Simulation summary

We ran harmonic transition-state theory on optB88-vdW//rev-vdW-DF2 on Al(CH3)3* + Ti(CH3)Cl3* -> Al(CH3)3Cl* + Ti(CH3)Cl2* on γ-TiAl(110) with Al termination (remark: the same calculation in rev-vdW-DF2 missed its lab check on barriers; close to its periodic image, so may depend on the cell's size; only an estimate, as no saddle converged; further bonds break past the saddle) and found that its log10 of the site-normalized forward rate constant in s⁻¹ at unit coverages, 200 °C is -1.3, its log10 of the site-normalized forward rate constant in s⁻¹ at unit coverages, 300 °C is 1.1, its log10 of the site-normalized forward rate constant in s⁻¹ at unit coverages, 400 °C is 2.7 and its 300 °C reverse rate constant per site at unit coverages, log10(k/s⁻¹) is 5.1. When Ga(C2H5)3 + OH → Ga(CH3CH)(C2H5)2 + H2O (abstraction, gas phase) is calculated with ωB97X-D3(BJ), the entropy of reaction at 298 K and 1 bar is 15.9 J/(mol K) and the zero-point energy correction to the reaction enthalpy is 0.0 kJ/mol. We ran ωB97M-V//ωB97X-D3(BJ) on the gas-phase ligand exchange Cu(Me-amd) + SiH3N(CH3)2 → Cu(N(CH3)2) + SiH3N(C(CH3)(NCH3))(CH3) (Me-amd: N,N'-dimethylacetamidinate) and found that its Eckart tunneling correction factor for the highest transition state at 100 °C is 1, its Eckart tunneling correction factor for the highest transition state at 200 °C is 1, its Eckart tunneling correction factor for the highest transition state at 300 °C is 1 and its Eckart tunneling correction factor for the highest transition state at 400 °C is 1. When the reaction Mo(NMe2)4 → C8H23MoN4* + H* (by C-H scission; Mo(NMe2)4 = tetrakis(dimethylamido)molybdenum) at a full inhibitor layer of aniline (bound by aniline → C6H6N* + ½ H2; 2.6 per nm²), less one molecule per cell, on bare Mo(110) surface (1.54 nm² supercell) is calculated with r²SCAN+rVV10, the r‡(C–H) for the reacting atoms is 1.52 Å, the r‡(H–Mo) for the reacting atoms is 1.85 Å and the r‡(C–Mo) for the reacting atoms is 2.45 Å. We ran r²SCAN+rVV10 on a free-standing (001) film of 6 cation layers cut from polar orthorhombic (Pca21) Hf0.5Zr0.5O2 (polar axis c, Hf and Zr in alternate planes, with 1 × (O replaced by NH) on each face per 26 Å² cell, faces named by its polarization as cut) (remark: not checked against measurements; the film left that phase as it relaxed, and what it became depends on the search) and found that its surface excess energy per unit area, averaged over the top and bottom surfaces and referenced to the crystal and free NH3 and H2O at 0 K is 2.466 J/m^2 and its formation energy relative to bulk monoclinic P21/c and gas-phase NH3 and H2O at 0 K is 717.6 meV per cation. When interstitial Cu in α-quartz SiO2 in P3221 (charge +1, atom: Si with 4 O at 1.59 to 1.67 Å, 2.8 Å from the defect) is calculated with r2SCAN, the ground-state Bader charge of Si is 3.25 e and the change in Si Bader charge relative to the perfect crystal is -0.01 e. When an O atom (bonded to 2 In, 1 Ga and 1 Zn; 2.69 Å from the defect) at interstitial H (charge -1; as H on metal; nearest metals Zn at 1.7 Å, In at 2.0 Å, In at 3.0 Å, Zn at 3.1 Å and In at 3.5 Å) in amorphous phase of In-Ga-Zn-O with 5:1:3 cation stoichiometry is calculated with r2SCAN (remark: not checked against measurements; a learned potential made the glass; usually not the lowest form at this charge; without the cell's charged background, about 0.2 eV higher per unit of positive charge; with the core hole its sign may differ), the O 1s binding energy shift in the initial-state approximation, relative to the O mean in the pristine film is 0.31 eV and the initial-state O 1s core-level binding energy shift relative to the same atom in the defect-free structure is -0.30 eV. When tetragonal P42/nmc ZrO2 with Ba substituting 3.12% of the cation sites and charge-compensating vacancies on 1.56% of the O sites (lattice-matched to the polar phase's (111) plane under +1% biaxial strain, own minimum-energy orientation, cation disorder from a single Zr31BaO63 SQS) is calculated with LDA (remark: not checked against measurements; the tetragonal cell is distorted, and is tetragonal only on average), the average high-frequency dielectric constant ε∞ is 5.49. We ran CCSD(T)//ωB97X-D3(BJ) on the gas-phase ion-pair formation e⁻ + GeF3(NH2) → GeF3⁻ + NH2⁺ + e⁻ (remark: not checked against measurements) and found that its 0 K thermochemical limit for the reaction is 11.35 eV. We ran rev-vdW-DF2 on N-N bond scission in adsorbed N2 to give 2 N* on Ru(0001) precovered by 11.8 F nm⁻² (surface cell area 1.02 nm²) and found that its TS bond distance of the cleaving N–N bond is 1.70 Å, its ν‡ (magnitude of the imaginary frequency, fixed slab) is 567 cm^-1, its net atomic Bader charges summed over the adsorbate in the transition state is -1.10 e and its ΔE_ZPE‡ for the forward reaction is -0.07 eV. When the gas-phase dissociative electron attachment e⁻ + CoF(NH2) → CoF + NH2⁻ is calculated with B2GP-PLYP-D3(BJ)//ωB97X-D3(BJ) (remark: not checked against measurements; a ground state's spin is unsure), the 0 K thermochemical limit for the reaction is 3.03 eV. We ran PBEsol on r²SCAN geometries on interstitial Ni (Ni_i) in TiTaN2 in No. 141 (ordered alloy) (remark: not checked against measurements) and found that its solution energy of Ni relative to bulk Ni is 5.93 eV.